| Crystal | Space group | Method | Compression modulus [GPa] |
|---|---|---|---|
| AlOBr | Pmmn | PBEsol+D3(BJ) | 63 |